First-principles data

Within r²SCAN+rVV10, tetragonal (P42/nmc) ZrO2 with Ga on 6.25% of the cation sites and compensating vacancies on 1.56% of the O sites (clamped to the polar phase's (001) plane at -3% biaxial strain, in its own lowest orientation, one quasi-random Zr30Ga2O63 cell) (remark: this method missed its lab check) is found to have a mean static dielectric constant at fixed strain of 36.0, a total (electronic + ionic) out-of-plane dielectric constant at fixed strain, with the fourfold axis normal to the film of 18.3, a lowest eigenvalue of the clamped static dielectric tensor of 18.3, an intermediate principal static dielectric constant at constant strain of 39.8 and a highest principal static relative permittivity at constant strain of 49.9.
Al- and Ta-codoped o-Hf0.5Zr0.5O2 (Pca2₁), Al at 12.5% and Ta at 12.5% of the cation sublattice (stress-free, one quasi-random Hf12Zr12Al4Ta4O64 cell) was studied in r²SCAN+rVV10, where its mean static dielectric constant at fixed strain equals 24.9, its εa at fixed strain (static, long axis) equals 19.0, its clamped static relative permittivity along b equals 27.3 and its static dielectric constant parallel to the polarization axis c at constant strain equals 28.3.
Within GGA-PBEsol, rutile TiO2 with 1 Al_Ti and 1 H_i per 8-f.u. cell (lowest arrangement found, (001) film at +2% biaxial strain, space group P1, the ideal rutile cell's axes a ≤ b, single domain at 0 K and fixed strain) (remark: the same calculation in r2SCAN+rVV10 missed its lab check; the cell is polar, so this may be a frozen ferroelectric's response; undoped rutile TiO2 comes out much too soft) is found to have an isotropic average of the static dielectric tensor of 108, a static dielectric constant perpendicular to the film of 183, an a-axis static dielectric constant of 73.2, a static permittivity in the b direction of 68.1 and a static εr along c of 183.
Within r²SCAN+rVV10 with PBEsol's Born charges and ε∞, the perovskite compound SrTiO3 ((111) film at -3% biaxial strain, space group C2/m, pseudocubic axes a ≤ b ≤ c, single domain at 0 K and fixed strain) (remark: this method missed its lab check; functionals disagree over twofold along one direction; omits the quantum motion that keeps real SrTiO3 non-polar) is found to have an isotropic average of the static dielectric tensor of 194, a static dielectric constant perpendicular to the film of 307, an a-axis static dielectric constant of 191, a static permittivity in the b direction of 196 and a static εr along c of 196.
Within r2SCAN meta-GGA, O-deficient, Al-doped monoclinic Hf0.5Zr0.5O2 (P21/c), 6.25% of cation sites holding Al and 1.56% of O sites empty for charge neutrality (clamped to the polar phase's (001) plane at -1% biaxial strain, in its own lowest orientation, one quasi-random Hf15Zr15Al2O63 cell) (remark: not checked against measurements) is found to have a mean static dielectric constant at fixed strain of 18.1, a static permittivity normal to the film at fixed strain, with its long axis along the film's normal and its twofold axis in the film's plane of 15.7, a mean electronic dielectric constant of 4.62, a lowest eigenvalue of the clamped static dielectric tensor of 15.2, an intermediate principal static dielectric constant at constant strain of 19.0 and a highest principal static relative permittivity at constant strain of 20.1.
polar orthorhombic (Pca21) ZrO2 with Ce on 12.5% of the cation sites ((111) film at 0% biaxial strain, one quasi-random Zr28Ce4O64 cell) was studied in r²SCAN+rVV10 (remark: not checked against measurements), where its mean static dielectric constant at fixed strain equals 28.0, its out-of-plane static relative permittivity of the film, strain-clamped equals 27.9, its mean electronic dielectric constant equals 5.31, its εa at fixed strain (static, long axis) equals 23.4, its clamped static relative permittivity along b equals 29.1 and its static dielectric constant parallel to the polarization axis c at constant strain equals 31.7.
Within GGA-PBEsol, O-deficient, Gd-doped monoclinic ZrO2 (P21/c), 6.25% of cation sites holding Gd and 1.56% of O sites empty for charge neutrality (clamped to the polar phase's (001) plane at 0% biaxial strain, in its own lowest orientation, one quasi-random Zr30Gd2O63 cell) (remark: not checked against measurements) is found to have a mean static dielectric constant at fixed strain of 20.2, a static permittivity normal to the film at fixed strain, with its long axis along the film's normal and its twofold axis in the film's plane of 17.1, a mean electronic dielectric constant of 5.23, a lowest eigenvalue of the clamped static dielectric tensor of 16.9, an intermediate principal static dielectric constant at constant strain of 21.4 and a highest principal static relative permittivity at constant strain of 22.3.
Within DFT-LDA, perovskite-phase SrTiO3 with La occupying 4 of the Sr sites and Ga occupying 4 of the Ti sites in 8 formula units (one quasi-random cell, stress-free, space group P1, pseudocubic axes a ≤ b ≤ c, single domain at 0 K and fixed strain) (remark: the same calculation in r2SCAN+rVV10 missed its lab check; the cell is polar, so this may be a frozen ferroelectric's response; omits the quantum motion that keeps real SrTiO3 non-polar) is found to have an isotropic average of the static dielectric tensor of 51.8, an a-axis static dielectric constant of 53.2, a static permittivity in the b direction of 48.3 and a static εr along c of 53.8.
Within r²SCAN+rVV10 with PBEsol's Born charges and ε∞, perovskite BaTiO3 with 4 Hf for Ti in 8 formula units (one quasi-random cell, stress-free, space group Cc, pseudocubic axes a ≤ b ≤ c, single domain at 0 K and fixed strain) (remark: this method missed its lab check; the cell is polar, so this may be a frozen ferroelectric's response) is found to have an isotropic average of the static dielectric tensor of 50.0, an a-axis static dielectric constant of 48.8, a static permittivity in the b direction of 50.6 and a static εr along c of 50.6.
Within HSE06 hybrid DFT, samarium-doped tetragonal Hf0.5Zr0.5O2 (space group P42/nmc) with Sm on 6.25% of its cation sites and compensating vacancies on 1.56% of its O sites (stress-free, one quasi-random Hf15Zr15Sm2O63 cell) (remark: the same calculation in r2SCAN+rVV10 missed its lab check; the tetragonal cell is distorted, and is tetragonal only on average) is found to have a mean static dielectric constant at fixed strain of 35.4, a lowest eigenvalue of the clamped static dielectric tensor of 21.6, an intermediate principal static dielectric constant at constant strain of 39.8 and a highest principal static relative permittivity at constant strain of 44.9.
Within DFT-LDA, Al-substituted anatase TiO2 with 4 Al on the Ti sublattice and 2 vacancies on the O sublattice per 12 f.u. (one quasi-random cell, stress-free, space group P1, the ideal anatase cell's axes a ≤ b, single domain at 0 K and fixed strain) (remark: the same calculation in r2SCAN+rVV10 missed its lab check) is found to have an isotropic average of the static dielectric tensor of 14.7, an a-axis static dielectric constant of 14.6, a static permittivity in the b direction of 14.6 and a static εr along c of 14.9.
rutile TiO2 with 1 Sc_Ti and 1 H_i per 8-f.u. cell (lowest arrangement found, stress-free, space group P1, the ideal rutile cell's axes a ≤ b, single domain at 0 K and fixed strain) was studied in GGA-PBEsol (remark: the same calculation in r2SCAN+rVV10 missed its lab check; undoped rutile TiO2 comes out much too soft), where its isotropic average of the static dielectric tensor equals 96.3, its a-axis static dielectric constant equals 92.5, its static permittivity in the b direction equals 93.4 and its static εr along c equals 103.
Within GGA-PBEsol, lead-doped tetragonal ZrO2 (space group P42/nmc) with Pb on 9.38% of its cation sites and compensating vacancies on 4.69% of its O sites (stress-free, one quasi-random Zr29Pb3O61 cell) (remark: the same calculation in r2SCAN+rVV10 missed its lab check; the tetragonal cell is distorted, and is tetragonal only on average) is found to have a mean static dielectric constant at fixed strain of 32.7, a lowest eigenvalue of the clamped static dielectric tensor of 27.7, an intermediate principal static dielectric constant at constant strain of 33.1 and a highest principal static relative permittivity at constant strain of 37.3.
dual cation-doped m-ZrO2 (P21/c) with Gd on 6.25% and Sc on 6.25% of cation sites and charge-compensating vacancies on 3.12% of O sites (stress-free, one quasi-random Zr28Gd2Sc2O62 cell) was studied in HSE06 hybrid DFT, where its mean static dielectric constant at fixed strain equals 19.0, its lowest eigenvalue of the clamped static dielectric tensor equals 16.6, its intermediate principal static dielectric constant at constant strain equals 19.4 and its highest principal static relative permittivity at constant strain equals 20.9.
Within r²SCAN+rVV10, polar orthorhombic (Pca21) Hf0.5Zr0.5O2 with uncompensated vacancies on 1.56% of the O sites ((111) film at 0% biaxial strain, one quasi-random Hf16Zr16O63 cell) (remark: not checked against measurements) is found to have a mean static dielectric constant at fixed strain of 22.9, an out-of-plane static relative permittivity of the film, strain-clamped of 23.2, a mean electronic dielectric constant of 5.09, an εa at fixed strain (static, long axis) of 20.2, a clamped static relative permittivity along b of 24.8 and a static dielectric constant parallel to the polarization axis c at constant strain of 23.9.
perovskite-phase SrTiO3 with La occupying 1 of the Sr sites and Al occupying 1 of the Ti sites in 4 formula units (lowest arrangement found, (111) film at -2% biaxial strain, space group P1, pseudocubic axes a ≤ b ≤ c, single domain at 0 K and fixed strain) was studied in r²SCAN+rVV10 with PBEsol's Born charges and ε∞ (remark: this method missed its lab check; for one orientation of the dopants; the cell is polar, so this may be a frozen ferroelectric's response; omits the quantum motion that keeps real SrTiO3 non-polar), where its isotropic average of the static dielectric tensor equals 65.2, its static dielectric constant perpendicular to the film equals 71.4, its a-axis static dielectric constant equals 59.4, its static permittivity in the b direction equals 90.9 and its static εr along c equals 45.3.
Within DFT-LDA, rutile TiO2 with 4 interstitial H and 1 Ti vacancy in 8 formula units (lowest arrangement found, stress-free, space group P1, the ideal rutile cell's axes a ≤ b, single domain at 0 K and fixed strain) (remark: the same calculation in r2SCAN+rVV10 missed its lab check; undoped rutile TiO2 comes out much too soft) is found to have an isotropic average of the static dielectric tensor of 74.8, an a-axis static dielectric constant of 72.4, a static permittivity in the b direction of 83.3 and a static εr along c of 68.7.
strontium-doped tetragonal ZrO2 (space group P42/nmc) with Sr on 3.12% of its cation sites and compensating vacancies on 1.56% of its O sites (clamped to the polar phase's (111) plane at -1% biaxial strain, in its own lowest orientation, one quasi-random Zr31SrO63 cell) was studied in r²SCAN+rVV10 (remark: this method missed its lab check; functionals disagree widely), where its mean static dielectric constant at fixed strain equals 64.3, its static ε^S33 in the film frame, fourfold axis at ~55° to the film normal equals 95.2, its lowest eigenvalue of the clamped static dielectric tensor equals 22.1, its intermediate principal static dielectric constant at constant strain equals 46.9 and its highest principal static relative permittivity at constant strain equals 123.8.
Y,Ti-codoped polar orthorhombic (Pca2_1) Hf0.5Zr0.5O2 with Y on 6.25% and Ti on 3.12% of the cation sites and compensating vacancies on 1.56% of the O sites (stress-free, one quasi-random Zr15Hf14Y2TiO63 cell) was studied in GGA-PBEsol, where its mean static dielectric constant at fixed strain equals 25.6, its εa at fixed strain (static, long axis) equals 21.8, its clamped static relative permittivity along b equals 26.7 and its static dielectric constant parallel to the polarization axis c at constant strain equals 28.4.
Within r2SCAN meta-GGA, polar o-ZrO2 with 6.25% of the cations replaced by Sc and 1.56% of the O sites left vacant as compensation ((111) film at -2% biaxial strain, one quasi-random Zr30Sc2O63 cell) (remark: not checked against measurements) is found to have a mean static dielectric constant at fixed strain of 24.3, an out-of-plane static relative permittivity of the film, strain-clamped of 25.0, a mean electronic dielectric constant of 4.99, an εa at fixed strain (static, long axis) of 20.6, a clamped static relative permittivity along b of 25.1 and a static dielectric constant parallel to the polarization axis c at constant strain of 27.4.
Within GGA-PBEsol, polar orthorhombic (Pca21) Hf0.5Zr0.5O2 with Ca on 9.38% of the cation sites and compensating vacancies on 4.69% of the O sites (stress-free, one quasi-random Zr15Hf14Ca3O61 cell) (remark: a more distorted form of the stress-free polar phase is lower; linear only in small fields) is found to have a mean static dielectric constant at fixed strain of 27.8, an εa at fixed strain (static, long axis) of 21.9, a clamped static relative permittivity along b of 25.4 and a static dielectric constant parallel to the polarization axis c at constant strain of 36.0.
anatase-phase TiO2 ((001) film at -2% biaxial strain, space group I41/amd, the ideal anatase cell's axes a ≤ b, single domain at 0 K and fixed strain) was studied in GGA-PBEsol (remark: the same calculation in r2SCAN+rVV10 missed its lab check), where its isotropic average of the static dielectric tensor equals 37.9, its static dielectric constant perpendicular to the film equals 29.1, its a-axis static dielectric constant equals 42.3, its static permittivity in the b direction equals 42.3 and its static εr along c equals 29.1.
O-deficient, Mg-doped monoclinic Hf0.5Zr0.5O2 (P21/c), 3.12% of cation sites holding Mg and 1.56% of O sites empty for charge neutrality (clamped to the polar phase's (111) plane at +3% biaxial strain, in its own lowest orientation, one quasi-random Zr16Hf15MgO63 cell) was studied in r²SCAN+rVV10 (remark: not checked against measurements), where its mean static dielectric constant at fixed strain equals 19.6, its ε⊥ at constant strain (long axis ≈55°, twofold axis ≈55° to the film normal, normal within the obtuse monoclinic angle) equals 20.1, its mean electronic dielectric constant equals 4.78, its lowest eigenvalue of the clamped static dielectric tensor equals 16.3, its intermediate principal static dielectric constant at constant strain equals 20.6 and its highest principal static relative permittivity at constant strain equals 22.0.
Within HSE06 hybrid DFT, monoclinic (P21/c) HfO2 with Al on 3.12% of the cation sites and V on 3.12% of the cation sites (stress-free, one quasi-random Hf30AlVO64 cell) is found to have a mean static dielectric constant at fixed strain of 18.3, a lowest eigenvalue of the clamped static dielectric tensor of 15.1, an intermediate principal static dielectric constant at constant strain of 18.9 and a highest principal static relative permittivity at constant strain of 20.9.